compound & space group & system & method & remark & result \\
\hline
Ge3 S1 Se1 Te1 & P1, no. 1 & neutral S monovacancy (site 1 of 2), 36-atom cell, from the pure elements & HSE06 & - & defect formation energy 1.81 eV \\
La3N2S & P-3m1 & - & vdW-DF3-opt1 & doubtful: it includes the strain energy of another functional's geometry & energy of formation -1.84 eV/atom \\
YbH$_{2}$O$_{2}$Cl & P2$_{1}$/m & Cl-site F (F$_\text{Cl}$), 1 in 4 & r2SCAN & - & lattice constant a 6.205 Å; lattice constant b 3.487 Å; lattice constant c 6.621 Å; mean distance from the doped site to its 3 nearest neighbours 2.358 Å; change in volume per atom -1.278 % \\
MgPtGa$_{3}$ & I4mm & - & r2SCAN & - & lattice constant a 3.823 Å; lattice constant c 12.08 Å; density 8.064 g/cm³; mean distance to the nearest neighbour 2.589 Å; shortest distance between two atoms 2.460 Å \\